Computed values

Cu [Fm-3m, cubic], cleavage fracture on a (100) plane decorated with Si_Cu substitutional defects, Si coverage 3.92 atoms nm⁻² or 1 per 4 primitive 1×1 cells, no net cell charge, cleavage through a 1.79 Å interlayer gap
functional: r²SCAN
rigid decohesion energy at an opening of 0.25 Å: 0.279 J/m²
rigid decohesion energy at an opening of 0.45 Å: 0.694 J/m²
rigid decohesion energy at an opening of 0.55 Å: 0.921 J/m²
rigid decohesion energy at an opening of 0.65 Å: 1.149 J/m²
rigid decohesion energy at an opening of 0.9 Å: 1.675 J/m²
rigid decohesion energy at an opening of 1.4 Å: 2.447 J/m²